{"formula": "bare m-ZrO2(-111) surface", "case": "surface Zr atom (bonded to 6 O, and to I of the adsorbate; 1.4 Å below the adsorbate-free surface's top heavy atom; one of 4 alike) beside reacted TiI4 (split into I3Ti (on O and Zr) and I (on Zr)), adsorbed at a surface density of 0.75 × 10¹⁴ per cm²", "xc": "HSE06 ΔSCF on r2SCAN+rVV10 geometries", "remark": "its lab check passed, but had no case like this; other products may be lower; less sure for a transition metal in a compound", "XPS chemical shift of Zr 3d5/2 from the substrate component [eV]": 0.06}